* PbSi5N8 (space group R-3m): DFT (PBE) (remark: doubtful) total (electronic + ionic) dielectric constant 16.9
* BeO (space group F-43m), +0.8% biaxial strain parallel to (111): DFT (PBE) total (electronic + ionic) dielectric constant 7.4 [experiment: unstrained BeO (P63mc): static permittivity = 6.6 (microwave)]
* ScInO<sub>3</sub> (space group R3c): DFT (PBEsol) total (electronic + ionic) dielectric constant 16.5
* Mg<sub>2</sub>LaTe<sub>3</sub>F (space group P-6m2): DFT (PBEsol) total (electronic + ionic) dielectric constant 19.5
* anatase TiO<sub>2</sub>, +3% biaxial strain parallel to (001): DFT (PBEsol) (remark: doubtful) total (electronic + ionic) dielectric constant 173.8 [experiment: unstrained TiO2 (anatase, I41/amd): static permittivity = 31]
* ordered In<sub>0.75</sub>Al<sub>0.25</sub>P (space group P-43m), +2.4% biaxial strain parallel to (001): DFT (r2SCAN) total (electronic + ionic) dielectric constant 12.1
* BaCdAsF (space group P4/nmm): DFT (PBEsol) (remark: doubtful) total (electronic + ionic) dielectric constant 19.3
* HfO<sub>2</sub> (space group P4<sub>2</sub>/nmc): DFT (PBE) total (electronic + ionic) dielectric constant 124.5 [experiment: HfO2 (phase not stated): static permittivity = 25 (gate dielectric)]